According to r2SCAN+rVV10, trigonal HfTe₂(0001)/orthorhombic SrZnO₂(001) has a shortest film–substrate distance of 2.99 Å and an interface dipole potential step ΔV of -0.06 eV.
At the r2SCAN+rVV10 level, β-DyH₂(111)/monoclinic YNbO₄(221̄) (remark: this method failed a lab check: work of separation) shows an interfacial work of separation of 1.91 J/m^2.
According to r2SCAN+rVV10 with HSE06 band edges, ZrO₂(110) (polar orthorhombic hafnia type) covered by Rh(001) has an electron barrier height of 2.51 eV.
At the r2SCAN level, the interface between Mg and InGaAs₂(110) shows a γ_int of -0.80 J/m^2.
At the r2SCAN+rVV10 with HSE06 band edges level, the tetragonal Si₃Ge(112) [diamond structure (110)]/orthorhombic SnWO₄(010) interface shows a valence band discontinuity ΔE_v (positive if higher in Si₃Ge) of 0.80 eV and a conduction band discontinuity ΔE_c (positive if higher in Si₃Ge) of -0.15 eV.
According to r2SCAN+rVV10, cubic LaAlO₃(110)/cubic RbHgF₃(110) has an interfacial work of separation of 1.84 J/m^2, a shortest film–substrate distance of 1.85 Å and an interface dipole potential step ΔV of 1.18 eV.
At the r2SCAN+rVV10 with HSE06 band edges level, the cuprite Cu₂O(110)/cubic ZnTe(110) interface shows a valence band discontinuity ΔE_v (positive if higher in Cu₂O) of 0.02 eV and a conduction band discontinuity ΔE_c (positive if higher in Cu₂O) of -0.06 eV.
According to r2SCAN with HSE06 band edges, crystalline IrNb on amorphous Al2O3 with 2 O/nm² between them (remark: a learned potential made the glass; doubtful) has a hole barrier height of 3.989 eV.